DFT results

| formula | symmetry | system | theory | remark | result |
|---|---|---|---|---|---|
| Ge3S5Se | Cm | - | r2SCAN+D3(BJ) | doubtful | hole effective mass (harmonic mean over directions) 0.491 mₑ |
| orthorhombic Li₂SiSSe₂ | Cmc2₁ | - | optB88-vdW | - | hole effective mass (harmonic mean over directions) 0.915 mₑ |
| rhombohedral LuCaPO | R3̄m | - | TASK | - | hole effective mass (harmonic mean over directions) 2.160 mₑ |
| rhombohedral cesium thallium bromide (CsTlBr₂) | R3̄m | - | DFT-LDA | doubtful | hole effective mass (harmonic mean over directions) 1.393 mₑ |
| KAuBr2 | P63/mmc | - | MS0 | doubtful | hole effective mass (harmonic mean over directions) 1.974 mₑ |
| monoclinic sodium niobium oxide (NaNb₃O₈) | C2/c | - | HISS | doubtful | hole effective mass (harmonic mean over directions) 1.909 mₑ |
| rhombohedral MgCdC₂N₄ | R3̄m | superlattice with 1/1 periodicity | DFT (r2SCAN) | - | hole effective mass (harmonic mean over directions) 1.205 mₑ |
| monoclinic cadmium zinc mercury telluride (Cd₂ZnHgTe₄) | Pm | - | DFT (r2SCAN) | - | hole effective mass (harmonic mean over directions) 0.183 mₑ; maximum zone-centre vibrational frequency of the computational cell 168.1 cm⁻¹; E_mix (ref. CdHgTe₂ and CdZnTe₂, both Pmc21) 5.956 meV/atom |
| In2Te5 | I4/m | - | DFT (PBEsol) | - | hole effective mass (harmonic mean over directions) 0.289 mₑ; Hill shear modulus 15.21 GPa; modulus of elasticity (Hill average) 36.29 GPa; C11 42.26 GPa; C12 3.59 GPa; C13 8.46 GPa |
| tetragonal K₂Ba₂AsP | P4̄m2 | - | DFT (PBEsol) | doubtful | hole effective mass (harmonic mean over directions) 1.175 mₑ |
| orthorhombic cesium platinum sulfide (Cs₂PtS₂) | Immm | - | DFT (r2SCAN) | - | hole effective mass (harmonic mean over directions) 1.131 mₑ |
| RbAgZnSe2 | Cmme | - | DFT (PBEsol) | doubtful | hole effective mass (harmonic mean over directions) 0.515 mₑ |